DFT results

rSCAN predicts that TaNbVO6 (No. 8) has a calculated band gap of 0.8 eV.
HSE06 gives BeMg2TeSeS (No. 8) a calculated band gap of 2.8 eV.